Calculations on BaRuPF (P4/nmm) with DFT-r2SCAN yield a density of states within about 0.2 eV of the Fermi level of 0.246 states/eV per atom.
With DFT-HSE06, we obtain for HfPtS4 (I4_1md) (remark: doubtful: it includes the strain energy of another functional's geometry) an energy of formation of -0.77 eV per atom.
With MACE-MPA-0 (machine-learned potential), we obtain for Al6N2P3Sb (Pm) a volume of 17.7 Å³ per atom.
With DD-PBE0, we obtain for RbKSrCr2O8 (R3m) (+4.5% biaxial strain in the (0001) plane, other dimensions held) a calculated band gap of 6.31 eV.
Calculations on Zn4Si3GeO12 (P-1) (at 5 GPa) with PET-OMAD-S (machine-learned potential) yield a volume of 8.4 Å³ per atom.
With vdW-DF, we obtain for LaH2Br (R-3m) a hole mass (harmonic mean over directions) of 0.628 m_e.
With SevenNet-0 (machine-learned potential), we obtain for PdCo2Pt5Ni2 (P2/m) (remark: without LO-TO splitting) a top optical phonon of 216 cm⁻¹.
With r2SCAN+rVV10, we obtain for Pb2SeTe (Cm) an energy of formation of -0.52 eV per atom.
With DFT-PBEsol, we obtain for VWHf2C4 (R-3m) a reflectance at 589 nm of 46.20 %, a refractive index at 589 nm of 2.968, an extinction coefficient at 589 nm of 2.514, a refractive index at 193 nm of 2.177 and an extinction coefficient at 193 nm of 2.152.
With DFT (LDA), we obtain for Pb6CdSTe6 (R3m) (-1% biaxial strain in the (0001) plane) a calculated band gap of 0.47 eV.
With DFT-HSE06, we obtain for Sc6C (P-31m) (remark: without LO-TO splitting) a top optical phonon of 437 cm⁻¹.
Calculations on Ba2ZnF6 (I4/mmm) (-2% biaxial strain in the (110) plane) with DFT-r2SCAN yield an energy relative to the unstrained cell of 4.134 meV/atom and a mean in-plane stress, positive in tension of -1.913 GPa.
With DFT-r2SCAN, we obtain for CoNiAgCu (Pmm2) a Poisson's ratio (Hill average) of 0.352, a longitudinal speed of sound in a polycrystal of 4.841 km/s, a transverse speed of sound in a polycrystal of 2.313 km/s and an elastic Debye temperature of 332.1 K.
Calculations on MnFe3B4 (Pmm2) with DFT-HSE06 yield a net moment of 1.15 μB per atom.
Calculations on C2I4O2Pt2 (C2/c) (at 2 GPa) with r2SCAN+D3(BJ) yield a calculated band gap of 1.71 eV.
With HISS, we obtain for ScMn2 (Fd-3m) (remark: doubtful) a net moment of 2.50 μB per atom.
Calculations on Ga3Al5As8 (Cm) (+0.75% uniaxial strain along [001]) with DFT-r2SCAN yield a lattice constant a of 13.91 Å, a lattice constant b of 8.007 Å, a lattice constant c of 7.000 Å, a density of 4.272 g/cm³, a mean distance to the nearest neighbour of 2.457 Å and a shortest distance from Al to its first shell of neighbours of 2.453 Å.
With DFT-r2SCAN, we obtain for Cs3PSeS2 (Cc) a calculated band gap of 2.57 eV.
Calculations on Sr2ReRhO6 (R-3) with DFT-r2SCAN yield an energy of formation of -2.16 eV per atom.
Calculations on SrNiO2 (Cmcm) (on the lattice of SrZnO2) with DFT-PBEsol yield a net moment of 0.45 μB per atom.
With PET-MAD-S 1.6 (machine-learned potential), we obtain for BaAgCl6 (C2/m) a bulk modulus of 29 GPa.
Calculations on Mg3Lu4Al (P4/mmm) with DFT-r2SCAN yield a density of states within about 0.2 eV of the Fermi level of 0.718 states/eV per atom, a shear modulus (Hill average) of 34.44 GPa, a Young's modulus (Hill average) of 84.95 GPa, an elastic constant C11 of 75.37 GPa, an elastic constant C12 of 41.19 GPa and an elastic constant C13 of 44.13 GPa.
With DFT-HSE06, we obtain for K2ScTlCl6 (R3) (R3 order with 100% unlike pairs) a volume of 32.5 Å³ per atom.
With vdW-DF-cx, we obtain for Rh2In3 (P-3m1) a density of states within about 0.2 eV of the Fermi level of 0.649 states/eV per atom.